r2SCAN meta-GGA predicts that a neutral germanium antisite on the rhodium site in GaGeLaRh₂ (I4mm) (25 atoms/cell) has a mean outward shift of the defect site's first shell of neighbours of 0.071 Å and a largest shift of a host atom of 0.090 Å.